Simulation summary

Q: What does r2SCAN give for ZrAuCu4 (space group P6/mmm)?
A: The computed bandgap is 0.0 eV.

Q: What does BEEF-vdW give for YScCS (space group P-3m1)?
A: The computed bandgap is 0.0 eV.

Q: What does r2SCAN give for CaCdSe2 (space group P4/mmm) (lattice parameters set to CaMgSe2 values)?
A: The computed bandgap is 0.0 eV.

Q: What does PBEsol+DMFT give for PdFeOTe (space group P4/nmm) (at 3 GPa)?
A: The computed bandgap is 0.0 eV.

Task: estimate the HSE06 result for KLiS (space group P-6m2).
Answer: computed bandgap 3.7 eV

Task: estimate the r2SCAN result for Pb2SnS2Se (space group I4/mmm).
Answer: computed bandgap 0.0 eV

Task: estimate the PBEsol0 result for In2Ga2AsP3 (space group Pmm2).
Answer: computed bandgap 2.1 eV

Task: estimate the revTPSS result for MgCu2Te2 (space group R-3m).
Answer: computed bandgap 0.7 eV

Task: estimate the PBEsol+U result for dolomite-type BaB2TiO6.
Answer: computed bandgap 2.8 eV

Task: estimate the HSE06 result for InGaAs2 (space group P3m1) (lattice parameters set to InGaSb2 values).
Answer: computed bandgap 0.0 eV
When Ga0.5In0.5As (alloy) is measured, the band gap is 0.8 eV (polycrystal, 100 K, direct, n = 5e16 to 2.5e18 cm-3, photoconductivity).

Task: estimate the HSE06 result for VNi (space group P21/m) (-1.6% uniaxial strain parallel to [010]).
Answer: computed bandgap 0.0 eV

Task: estimate the PBEsol result for HfNiPtPd (space group Pmmm) (on the lattice of HfRhPtPd).
Answer: computed bandgap 0.0 eV